First-principles data

## AgZn5 in #189
r2SCAN results
lattice constant a: 4.824 Å
lattice constant c: 4.320 Å

## ZrTa2WC4 in #119, (1 0 0) slab, slab thickness = 8.9 Å
PBEsol results
work function: 3.58 eV

## ScZrGa4 in #44
r2SCAN+SOC results
theoretical band gap: 0.00 eV

## Sr3Mn2FeO9 in #156, substitutional Rb on the Sr site (site 2 of 3), substitution level 1/9
HSE06 results
remark: doubtful: it includes the strain energy of another functional's geometry
substitution energy: 5.68 eV

## KAsH in P1
PBEsol results
volume: 25.8 Å³ per atom

## BaGeAsP in #24
PBEsol results
formation energy: -0.57 eV per atom

## Nb4AsP3 in #7
HSE06 results
theoretical widest gap near the Fermi level: 0.290 eV

## AgCrTiS4 in P2
HSEsol results
theoretical widest gap near the Fermi level: 0.758 eV
theoretical gap between filled and empty levels: 0.758 eV
largest spin moment on one atom: 2.901 μB

## Pd7Cu4In in P-1
PBEsol results
remark: doubtful: the average over energy may be far from the value at the Fermi level itself, and can even change the other way
density of states within about 0.4 eV of the Fermi level: 0.632 states/eV per atom

## YCu3O4 in #223, neutral vacancy on the O sublattice, supercell size: 32 atoms
r2SCAN results
mean outward shift of the defect site's first shell of neighbours: -0.090 Å
largest shift of a host atom: 0.123 Å

## TaRuCo in #194
PBEsol results
volume: 13.4 Å³ per atom

## YScNi2Zn in #44, (0 1 0) slab, slab thickness = 10.4 Å
HSE06 results
work function: 3.47 eV

## KAuCl2 in #194, (11-20) slab, slab thickness = 5.0 Å
MS1 results
electron affinity: 2.12 eV

## CaNi2P2O8 in #148
HLE17 results
largest spin moment on one atom: 1.628 μB

## ZrTi3Fe2As3 in #38
PBEsol results
density of states within about 0.4 eV of the Fermi level: 0.801 states/eV per atom
spin polarisation near the Fermi level: -17.65 %
shear modulus (Hill average): 82.02 GPa
Young's modulus (Hill average): 211.2 GPa
highest zone-centre vibration of the computed cell: 363.0 cm⁻¹
largest spin moment on one atom: 1.160 μB

## Ru2NiAgAl6 in #38, neutral vacancy on the Ru sublattice (next to 9 Al, 1 Ni and 4 Ru), supercell size: 30 atoms
r2SCAN+rVV10 results
density of states within about 0.4 eV of the Fermi level: 0.255 states/eV per atom